Calculated properties

crystal & space group & case & method & remark & result \\
\hline
VMnNi14 & P4/mmm & neutral V-on-Ni antisite (site 5 of 5), 32-atom cell & r2SCAN & doubtful & average outward displacement of the defect's nearest neighbors 0.009 Å; largest atomic shift in the host crystal 0.089 Å \\
Al$_{2}$Ti$_{6}$P & P$\bar{6}$2m, no. 189 & v$_{\mathrm{Ti}}^{×}$ center (13-fold site), periodic cell with 54 atoms & r2SCAN & doubtful: the result may have an error that comes from the set-up or the analysis & average outward displacement of the defect's nearest neighbors -0.055 Å \\